monoclinic lanthanum yttrium oxide in #12 / a learned potential, on slabs that it relaxed and DFT didn't / average surface energy of the equilibrium crystal shape from slabs relaxed with a machine-learned potential rather than DFT 1.06 J m-2 / surface area share of the dominant form in the equilibrium morphology (slabs relaxed by ML potential, not DFT) 26 % / equilibrium morphology flatness from MLFF-optimised slabs without DFT re-optimisation 1.12 / Wulff shape elongation (MLIP-relaxed slabs, no DFT relaxation) 1.09 / sphericity Ψ of the Wulff construction from slabs optimized with a machine-learned interatomic potential and not with DFT 0.91
orthorhombic RbY₃(CN₂)₅ in #52 / a learned potential, on slabs that it relaxed and DFT didn't / average surface energy of the equilibrium crystal shape from slabs relaxed with a machine-learned potential rather than DFT 0.77 J m-2 / surface area share of the dominant form in the equilibrium morphology (slabs relaxed by ML potential, not DFT) 44 % / equilibrium morphology flatness from MLFF-optimised slabs without DFT re-optimisation 1.17 / Wulff shape elongation (MLIP-relaxed slabs, no DFT relaxation) 1.67 / sphericity Ψ of the Wulff construction from slabs optimized with a machine-learned interatomic potential and not with DFT 0.88